Computed values

body-centered tetragonal indium by r2SCAN meta-GGA => e-ph resistivity at 300 K (I ∥ ab) 10.27 μΩ cm, ρc (phonon-limited, 300 K) 11.09 μΩ cm, electron-phonon coupling constant λ 1.194, electron MFP at 300 K 7.282 nm [experimental value: resistivity = 8.33 μΩ cm (in the basal plane, 298 K), resistivity = 8 μΩ cm (tetragonal, single crystal, along c, 298 K), electron–phonon coupling constant = 0.805 (tunnelling)]
ZrHf3N2S2 (P3m1), using the Hf3ZrC2S2 cell parameters by r2SCAN meta-GGA => e-ph resistivity at 300 K (I ∥ ab) 32.28 μΩ cm, ρc (phonon-limited, 300 K) 95.30 μΩ cm, electron-phonon coupling constant λ 0.908, electron MFP at 300 K 3.131 nm
V2AgGa (P4/mmm) by r2SCAN meta-GGA => e-ph resistivity at 300 K (I ∥ ab) 20.53 μΩ cm, ρc (phonon-limited, 300 K) 35.17 μΩ cm, electron-phonon coupling constant λ 0.456, electron MFP at 300 K 4.225 nm
NbZrSiC (P6_3mc), using the ZrNbAlC cell parameters by DFT (PBEsol) => e-ph resistivity at 300 K (I ∥ ab) 20.27 μΩ cm, ρc (phonon-limited, 300 K) 55.13 μΩ cm, electron-phonon coupling constant λ 0.537, electron MFP at 300 K 5.493 nm